DFT results

compound & symmetry & theory & result \\
\hline
CsLi6NbO6 & R-3m & HSE & cell volume per atom 10 Å³ per atom \\
Rh2TaGa & Fm-3m & r²SCAN & cell volume per atom 15 Å³ per atom \\
CuGe₄Hf₂(021) surface & Cmcm & r2SCAN+rVV10 & vacuum work function 4.7 eV \\
Al₉BCaHfO₁₈ & P6₃/m & HSE & calculated bandgap energy 6.7 eV \\